{"compound": "clean Cu(111) surface versus an a-SiO₂ surface with 4.1 OH groups per nm²", "system": "initial uptake of Si(NCO)4 with no inhibitor, P_prec = 10 Pa", "method": "transition-state theory on r²SCAN+rVV10 (no better than guessing on published processes)", "remark": "this method missed its lab check on sticking probabilities; first steps on ideal surfaces, not a film's selectivity; one patch of a glass that a learned potential made; the reference surface relaxed to a lower form; the slab has a lower form; this approach missed its lab check on selectivity; uptake on Cu(111) may be too high", "log10 of the relative uptake rate on Cu(111) versus SiO₂ at 150 °C": -0.1, "log10 of the relative uptake rate on Cu(111) versus SiO₂ at 250 °C": 0.1}